First-principles data

r2SCAN+rVV10 predicts that the (310) surface of TlGeO3 [Pm-3m] (remark: perhaps lowered by a distortion) has a surface formation energy of 0.73 J m-2.

r2SCAN+rVV10 gives Cs₂Hf(O₂)F₄ [C2, monoclinic] a formation energy from the elements of -3.04 eV atom⁻¹.

r2SCAN+rVV10 gives AgAuSiSe₃ [P2₁/c, monoclinic] a κL along the highest-κ direction at 300 K (r2SCAN, BTE) of 0.66 W m-1 K-1.

r2SCAN+rVV10 predicts that In₄As₃Te [I4̄2m, tetragonal] has a volume of 31.1 Å³/atom.

DFT-r2SCAN predicts that the (103) surface of Ba2LaAgTi4O12 [I4/mmm] has a surface formation energy of 1.08 J m-2.

r2SCAN's bands fitted to HSE06's (with spin-orbit coupling) gives AgInS2 [P-4m2] (temperature: 600, bands: hse06, carriers: holes, doping: 19) an E_CBM − E_VBM of the bands used (HSE06+SOC) of 1.29 eV.

DFT-HSE06 gives KLi₂P₉ [P1, triclinic] a volume of 25.2 Å³/atom.

r2SCAN+rVV10 predicts that Cs₂BaIr(0 0 1) [Cmcm, orthorhombic] has a surface formation energy of 0.18 J m-2.

r2SCAN+rVV10 gives Pb₄Bi₃(31̄2̄1) [R3̄, rhombohedral] an E_vac − EF of 3.99 eV.

r2SCAN, from the optical spectrum gives Ca₅PtAu₂ [Pbam, orthorhombic] a Drude plasma frequency of 3.04 eV.

r2SCAN+U gives Li2FeRhO4 [Imma] (gap: HSE06, wavelength: 193, thickness: 500) a calculated Kane energy EP of the lowest direct interband transition of 0.05 eV.

DFT-r2SCAN predicts that BaBi₈O [P3̄m1, trigonal] has a calculated density of 8.65 g cm⁻³, an energy above the convex hull of competing phases of 35 meV/atom, an E_coh of 2.83 eV atom⁻¹ and a N(EF) of 0.126 per eV per atom.